At the vdW-DF-cx level, the (110) surface of Ca2LaY (space group P4mm) (5.3 Å film) (remark: doubtful) shows a density of states within about 0.2 eV of the Fermi level of 1.614 states/eV per atom.
At the HSE06 level, Au$_{3}$Hf$_{2}$(0 0 1) (space group P4/nmm) (14.9 Å thick film) shows a density of states within about 0.2 eV of the Fermi level of 0.799 states/eV per atom.
At the HSE06 level, a (001)-oriented film of Ni$_{6}$Fe$_{5}$Ge (thickness ≈ 10 Å, indices referred to the ordered cell) shows a density of states within about 0.2 eV of the Fermi level of 0.324 states/eV per atom, a spin polarisation near the Fermi level of -25.67 % and a largest spin moment on one atom of 3.400 μB.
According to HSE12s, Zn$_{2}$Pd$_{5}$Si(1 0 0) (space group Pbam) (8.1 Å thick film) has a density of states within about 0.2 eV of the Fermi level of 0.299 states/eV per atom.
According to HSEsol, ZrSc$_{3}$ (space group P4/mmm) has a density of states within about 0.2 eV of the Fermi level of 1.089 states/eV per atom and a mean Fermi velocity of 2.841 10⁵ m/s.
According to rMS-RPBEl, CuHfSiAs(1 0 0) (space group P4/nmm) (3.6 Å thick film) has a density of states within about 0.2 eV of the Fermi level of 0.357 states/eV per atom.
According to r2SCAN+rVV10, the (110) surface of PdNiSb (space group F-43m) (6.2 Å film) has a density of states within about 0.2 eV of the Fermi level of 0.761 states/eV per atom.
According to HSE06, a (001)-oriented film of SnZr$_{3}$ (~10 Å thick) has a density of states within about 0.2 eV of the Fermi level of 0.850 states/eV per atom.
According to HSE06, Ni$_{2}$VGe(0 1 0) (space group P2$_{1}$/m) (5.7 Å thick film) has a density of states within about 0.2 eV of the Fermi level of 0.502 states/eV per atom.
According to HISS, ordered InP$_{0.8}$As$_{0.2}$(11$\bar{2}$0) (space group R$\bar{3}$m) (5.8 Å thick film) has a density of states within about 0.2 eV of the Fermi level of 0.425 states/eV per atom.
According to HISS, Co$_{2}$Y$_{2}$Mg$_{3}$ (space group Cmmm) has a density of states within about 0.2 eV of the Fermi level of 0.289 states/eV per atom.
At the WC level, Pt$_{2}$MgSi$_{2}$(0 1 0) (space group C2/m) (6.8 Å thick film) shows a density of states within about 0.2 eV of the Fermi level of 0.462 states/eV per atom.
According to r²SCAN, a (001) film of LaRuIn4 (about 15 Å thick (on the ordered crystal's own axes), with Ga for the outermost In) (remark: doubtful: the average over energy may be far from the value at the Fermi level itself, and can even change the other way) has a density of states within about 0.2 eV of the Fermi level of 0.464 states/eV per atom.
At the WC level, Zn$_{3}$ScMg(0 0 1) (space group Cmcm) (8.7 Å thick film) shows a density of states within about 0.2 eV of the Fermi level of 0.786 states/eV per atom.
According to r²SCAN, the (010) surface of La6CuSe5 (space group C2/m) (19.1 Å film) has a density of states within about 0.2 eV of the Fermi level of 0.607 states/eV per atom.
At the r²SCAN level, Ru$_{2}$Cr(1 0 0) (space group Pnma) (5.1 Å thick film) shows a density of states within about 0.2 eV of the Fermi level of 1.108 states/eV per atom.
According to HISS, L21 GaCu$_{2}$Sc(1 1 0) (8.6 Å thick film) has a density of states within about 0.2 eV of the Fermi level of 0.345 states/eV per atom.
At the BLYP level, TiV$_{2}$Ag$_{2}$S$_{6}$(1 1 0) (space group C2/m) (9.5 Å thick film) shows a density of states within about 0.2 eV of the Fermi level of 0.330 states/eV per atom.
At the LDA level, the (100) surface of NiBi4 (space group P4/nbm) (9.7 Å film) shows a density of states within about 0.2 eV of the Fermi level of 0.553 states/eV per atom.
At the r2SCAN+SOC level, the (10-10) surface of TaAu5 (space group P-62m) (8.5 Å film) shows a density of states within about 0.2 eV of the Fermi level of 0.641 states/eV per atom.
According to MGGAC, the (100) surface of ZrTa2C (space group Cmmm) (9.6 Å film) has a density of states within about 0.2 eV of the Fermi level of 0.564 states/eV per atom.
At the MS1 level, the (001) surface of Zr2N (space group I41/amd) (9.5 Å film) shows a density of states within about 0.2 eV of the Fermi level of 0.465 states/eV per atom.
According to PBEsol, IrMnBaAs$_{2}$(1 0 0) (space group I$\bar{4}$m2) (3.9 Å thick film) (remark: not the ground state) has a density of states within about 0.2 eV of the Fermi level of 0.509 states/eV per atom and a largest spin moment on one atom of 3.420 μB.
According to PBEsol, CuBa(11$\bar{2}$0) (space group R$\bar{3}$m) (8.7 Å thick film) has a density of states within about 0.2 eV of the Fermi level of 0.777 states/eV per atom.